Compound	Symmetry	Case	Theory	Result
Co1 Fe2 Mn1 Ni12	R-3m	-	PBEsol	crystal density 9.085 g/cm^3; mean nearest-neighbour (NN) spacing 2.453 Å; length of lattice vector a 4.934 Å; c 24.19 Å; average of the 12 shortest interatomic distances from the Co site 2.456 Å
CdZnS2	P-4m2	-0.5% biaxial strain in the (110) plane	PBE+D3	volume 22.0 Å³/atom
Cu1 O2 Zn1	P4mm	keeping the ZnSnO2 lattice	rev-vdW-DF2	mean Fermi velocity ⟨vF⟩ 4.932 10⁵ m/s
TaCoAl	Cmmm	at 1.5 GPa	PBEsol	volume 13.8 Å³/atom
Al3 As1 N1 P1	P3m1	under uniaxial strain of +1.5% in the [0001] direction	PBE	E(ε) − E(0) 2.148 meV per atom; uniaxial stress (tension positive) 2.693 GPa
O8 Ti1 Zr3	C222	(100)-plane biaxial strain: -1.5%	PBEsol	length of lattice vector a 5.672 Å; cell length b 10.27 Å; c 5.494 Å; crystal density 4.665 g/cm^3; mean nearest-neighbour (NN) spacing 2.004 Å; minimum first-shell distance around Ti 1.955 Å
Pb2 Pt3 S1 Te1	R3m	(0001)-plane biaxial strain: -1.5%	PBE	length of lattice vector a 6.215 Å; c 14.73 Å; crystal density 11.72 g/cm^3; mean nearest-neighbour (NN) spacing 2.576 Å; minimum first-shell distance around Te 2.610 Å; longest Te–neighbour distance in the first coordination sphere 2.610 Å
I3 La1	P63/m	-	HSE06	calculated direct band gap 3.085 eV